SrZn₂Si₂ (strontium zinc silicide) [Imm2] | MACE-MPA-0 (machine-learned potential) | lowest optical phonon at the zone centre (negative if imaginary) 68.84 cm⁻¹